Calculated properties

With PW6B95-D3(BJ)//ωB97X-D3(BJ), we obtain for Sc(N(CH3)2)3 + BH3 → ScH(N(CH3)2)2 + BH2N(CH3)2 (gas phase) (remark: not checked against measurements) a reaction enthalpy at 298 K of -71.8 kJ/mol.

With PBE0-D3(BJ)//ωB97X-D3(BJ), we obtain for the gas-phase abstraction reaction of NbCl5 with GeH3 to give NbCl4 and GeH3Cl (remark: the same calculation in ωB97M-V missed its lab check on transition metals' reaction enthalpies) a reaction enthalpy at 298 K of -123.8 kJ/mol.

Calculations on the gas-phase abstraction reaction of Hf(CH3O)4 with NH2 to give Hf(CH3O)3(HCHO) and NH3 with r2SCAN-D4//ωB97X-D3(BJ) (remark: the same calculation in ωB97M-V missed its lab check on transition metals' reaction enthalpies) yield a reaction enthalpy at 298 K of -57.2 kJ/mol.

Calculations on the gas-phase ligand exchange PtH2(CH3)Cp + BH3 → PtH3Cp + BH2CH3 with r2SCAN-D4//ωB97X-D3(BJ) (remark: not checked against measurements) yield a reaction enthalpy at 298 K of -85.1 kJ/mol.

With CCSD(T)//ωB97X-D3(BJ), we obtain for the gas-phase conversion of MoBr4 to Mo(NH2NH)Br3 via protonolysis by N2H4 with release of HBr (remark: the same calculation in ωB97M-V missed its lab check on transition metals' reaction enthalpies) a reaction enthalpy at 298 K of -7.1 kJ/mol.

With CCSD(T)//ωB97X-D3(BJ), we obtain for InH2(CH3) + SiH4 → InH3 + SiH3CH3 (gas-phase ligand exchange) (remark: not checked against measurements) a reaction enthalpy at 298 K of -14.5 kJ/mol.

Calculations on the gas-phase ligand exchange TaHI4 + SiH4 → TaH2I3 + SiH3I with ωB97M-V//ωB97X-D3(BJ) (remark: not checked against measurements) yield a reaction enthalpy at 298 K of 52.2 kJ/mol, a Gibbs energy of reaction at 100 °C and 1 bar of 42.4 kJ/mol, a Gibbs energy of reaction at 200 °C and 1 bar of 39.1 kJ/mol, a Gibbs energy of reaction at 300 °C and 1 bar of 35.7 kJ/mol and a Gibbs energy of reaction at 400 °C and 1 bar of 32.1 kJ/mol.

With PBE0-D3(BJ)//ωB97X-D3(BJ), we obtain for the gas-phase oxygen transfer Rh(C2H4)2(acac) + N2O → RhO(C2H4)2(acac) + N2 (acac: acetylacetonate) (remark: the same calculation in ωB97M-V missed its lab check on transition metals' reaction enthalpies) a reaction enthalpy at 298 K of -0.9 kJ/mol.

Calculations on the gas-phase silylation Sc(Me-amd)Cp2 + Si2H6 → Sc(SiH3)Cp2 + SiH3N(C(CH3)(NCH3))(CH3) (Me-amd: N,N'-dimethylacetamidinate) with PBE0-D3(BJ)//ωB97X-D3(BJ) (remark: not checked against measurements) yield a reaction enthalpy at 298 K of 128.3 kJ/mol.

With ωB97M-V//ωB97X-D3(BJ), we obtain for the gas-phase abstraction reaction of WF6 with GeH3 to give WF5 and GeH3F (remark: this method missed its lab check on transition metals' reaction enthalpies; strong spin-orbit coupling is left out) a reaction enthalpy at 298 K of -39.0 kJ/mol, a Gibbs energy of reaction at 100 °C and 1 bar of -55.2 kJ/mol, a Gibbs energy of reaction at 200 °C and 1 bar of -59.0 kJ/mol, a Gibbs energy of reaction at 300 °C and 1 bar of -62.6 kJ/mol and a Gibbs energy of reaction at 400 °C and 1 bar of -66.2 kJ/mol.

With CCSD(T)//ωB97X-D3(BJ), we obtain for the gas-phase ligand exchange Si(CH2CH3)2(CH3)2 + Zn(C2H5)2 → Si(CH2CH3)3(CH3) + Zn(C2H5)(CH3) (remark: not checked against measurements) a reaction enthalpy at 298 K of -8.1 kJ/mol.

Calculations on the gas-phase ligand exchange Ti(CH3)Cl3 + Zn(C2H5)2 → Ti(C2H5)(CH3)Cl2 + Zn(C2H5)Cl with r2SCAN-D4//ωB97X-D3(BJ) (remark: not checked against measurements) yield a reaction enthalpy at 298 K of 9.9 kJ/mol.

Calculations on the gas-phase oxygen atom transfer (OAT) reaction of MoBr4 with N2O forming MoOBr4 and N2 with ωB97M-V//ωB97X-D3(BJ) (remark: this method missed its lab check on transition metals' reaction enthalpies) yield a reaction enthalpy at 298 K of -242.8 kJ/mol, a Gibbs energy of reaction at 100 °C and 1 bar of -239.4 kJ/mol, a Gibbs energy of reaction at 200 °C and 1 bar of -239.4 kJ/mol, a Gibbs energy of reaction at 300 °C and 1 bar of -239.6 kJ/mol and a Gibbs energy of reaction at 400 °C and 1 bar of -240.0 kJ/mol.

Calculations on Hf(CH3O)(CH3)3 + Al(CH3)3 → Hf(CH3)4 + Al(CH3O)(CH3)2 (gas-phase ligand exchange) with ωB97M-V//ωB97X-D3(BJ) (remark: not checked against measurements) yield a reaction enthalpy at 298 K of 53.4 kJ/mol, a Gibbs energy of reaction at 100 °C and 1 bar of 55.9 kJ/mol, a Gibbs energy of reaction at 200 °C and 1 bar of 55.8 kJ/mol, a Gibbs energy of reaction at 300 °C and 1 bar of 55.6 kJ/mol and a Gibbs energy of reaction at 400 °C and 1 bar of 55.2 kJ/mol.

With PW6B95-D3(BJ)//ωB97X-D3(BJ), we obtain for the gas-phase abstraction reaction of Ti(CH3)Cl3 with CH3 to give Ti(CH2)Cl3 and CH4 (remark: the same calculation in ωB97M-V missed its lab check on transition metals' reaction enthalpies) a reaction enthalpy at 298 K of -27.3 kJ/mol.

With PBE0-D3(BJ)//ωB97X-D3(BJ), we obtain for the gas-phase reaction MoH2Cp2 + cyclo[NHSiH2NHSiH2] → MoH(NHSiH2NHSiH3)Cp2 (second reactant: a molecular model of a silazane ring of two Si; surface modeled: silicon nitride) (remark: not checked against measurements; a structure keeps a stray imaginary mode) a reaction enthalpy at 298 K of -1.5 kJ/mol.

Calculations on the gas-phase protolytic release of MeCpH from (MeCp)Rh(chd) by HCOOH, leaving Rh(HCOO)(chd) (MeCpH: 1-methylcyclopentadiene, chd: 1,3-cyclohexadiene) with ωB97M-V//ωB97X-D3(BJ) (remark: this method missed its lab check on transition metals' reaction enthalpies) yield a reaction enthalpy at 298 K of 93.4 kJ/mol, a Gibbs energy of reaction at 100 °C and 1 bar of 86.4 kJ/mol, a Gibbs energy of reaction at 200 °C and 1 bar of 84.6 kJ/mol, a Gibbs energy of reaction at 300 °C and 1 bar of 82.9 kJ/mol and a Gibbs energy of reaction at 400 °C and 1 bar of 81.2 kJ/mol.

With PBE0-D3(BJ)//ωB97X-D3(BJ), we obtain for Al(C2H5)2F + Zn(C2H5)2 → Al(C2H5)3 + Zn(C2H5)F (gas-phase ligand exchange) (remark: not checked against measurements) a reaction enthalpy at 298 K of 83.9 kJ/mol.

Calculations on the homogeneous gas reaction in which Pt(CH3)2(CO)2 oxidatively adds Si2H6 to afford Pt(SiH3)2(CH3)2(CO)2 with PBE0-D3(BJ)//ωB97X-D3(BJ) (remark: the same calculation in ωB97M-V missed its lab check on transition metals' reaction enthalpies) yield a reaction enthalpy at 298 K of -16.0 kJ/mol.

With PW6B95-D3(BJ)//ωB97X-D3(BJ), we obtain for the gas-phase protolysis MoHCp(CO)3 + CH3OH → Mo(CH3O)Cp(CO)3 + H2 (remark: the same calculation in ωB97M-V missed its lab check on transition metals' reaction enthalpies) a reaction enthalpy at 298 K of 58.9 kJ/mol.

Calculations on the gas-phase addition of N2H4 to RuOF4 to form Ru(NH2NH)(OH)F4 with PBE0-D3(BJ)//ωB97X-D3(BJ) (remark: not checked against measurements; spin-contaminated) yield a reaction enthalpy at 298 K of -213.6 kJ/mol.

With CCSD(T)//ωB97X-D3(BJ), we obtain for the gas-phase conversion of SiCl(CH3)3 to Si(CH3)3(OCH2CH3) via protonolysis by CH3CH2OH with release of HCl a reaction enthalpy at 298 K of 1.1 kJ/mol.

With r2SCAN-D4//ωB97X-D3(BJ), we obtain for the gas-phase reaction Ru(cyclo[CHCHCHCHN])(EtCp) + C6H5OH → Ru(OC6H5)(cyclo[CHCHCHCHN]) + EtCpH (second reactant: a molecular model of a phenolic hydroxyl; surface modeled: an oxidised carbon mask, or a resist; EtCpH: 1-ethylcyclopentadiene) (remark: not checked against measurements; the new group bends back onto the metal, which a surface may not allow) a reaction enthalpy at 298 K of 215.7 kJ/mol.

With PBE0-D3(BJ)//ωB97X-D3(BJ), we obtain for the homogeneous gas-phase step Cu(Me-amd) + Cl ⟶ Cu(CH3NC(CH3)NCH2) + HCl, with Me-amd = N,N'-dimethylacetamidinate (Me-amd: N,N'-dimethylacetamidinate) (remark: the same calculation in ωB97M-V missed its lab check on transition metals' reaction enthalpies) a reaction enthalpy at 298 K of -111.3 kJ/mol.

Calculations on the gas-phase oxidative addition Rh(EtCp) + SiHCl3 → RhH(SiCl3)(EtCp) with PBE0-D3(BJ)//ωB97X-D3(BJ) (remark: the same calculation in ωB97M-V missed its lab check on transition metals' reaction enthalpies; an atom bridges the metal and another atom in the product) yield a reaction enthalpy at 298 K of -229.0 kJ/mol.

With r2SCAN-D4//ωB97X-D3(BJ), we obtain for the gas-phase protolysis Pt(acac)2 + HN(CH3)2 → Pt(N(CH3)2)(acac) + Hacac (Hacac: acetylacetone (enol), acac: acetylacetonate) (remark: the same calculation in ωB97M-V missed its lab check on transition metals' reaction enthalpies; a species has a lower, rearranged form) a reaction enthalpy at 298 K of 126.7 kJ/mol.

With r2SCAN-D4//ωB97X-D3(BJ), we obtain for the gas-phase protolysis Al(CH3CH(CH3)O)(CH3)2 + CH3C(O)OH → Al(CH3CH(CH3)O)(CH3C(O)O)(CH3) + CH4 a reaction enthalpy at 298 K of -217.9 kJ/mol.

With PW6B95-D3(BJ)//ωB97X-D3(BJ), we obtain for the gas-phase oxidative addition Mo(CH2CHCHCH2)2 + SiH2Cl2 → Mo(CH2CHCHCH2)2(SiH2Cl)Cl (remark: the same calculation in ωB97M-V missed its lab check on transition metals' reaction enthalpies) a reaction enthalpy at 298 K of -136.5 kJ/mol.

With PW6B95-D3(BJ)//ωB97X-D3(BJ), we obtain for the gas-phase protolysis Sn(CH3)3(OH) + H2O → Sn(CH3)2(OH)2 + CH4 a reaction enthalpy at 298 K of -58.9 kJ/mol.

With r2SCAN-D4//ωB97X-D3(BJ), we obtain for the formation of [CuH(acac)Cl] from [Cu(acac)] and HCl by gas-phase oxidative addition (acac: acetylacetonate) (remark: the same calculation in ωB97M-V missed its lab check on transition metals' reaction enthalpies; a species has a lower, rearranged form; a species is a high-lying triplet, not what would really form) a reaction enthalpy at 298 K of 44.7 kJ/mol.

With ωB97M-V//ωB97X-D3(BJ), we obtain for the gas-phase oxidative addition Ir(EtCp)(CO) + CH3CH2I → Ir(C2H5)(EtCp)I(CO) (remark: this method missed its lab check on transition metals' reaction enthalpies; strong spin-orbit coupling is left out) a reaction enthalpy at 298 K of -272.9 kJ/mol, a Gibbs energy of reaction at 100 °C and 1 bar of -195.3 kJ/mol, a Gibbs energy of reaction at 200 °C and 1 bar of -174.1 kJ/mol, a Gibbs energy of reaction at 300 °C and 1 bar of -153.1 kJ/mol and a Gibbs energy of reaction at 400 °C and 1 bar of -132.1 kJ/mol.

Calculations on Al(C2H5)3 + SiCl(CH3)3 → Al(C2H5)2Cl + Si(CH2CH3)(CH3)3 (gas-phase ligand exchange) with CCSD(T)//ωB97X-D3(BJ) (remark: not checked against measurements) yield a reaction enthalpy at 298 K of -70.3 kJ/mol.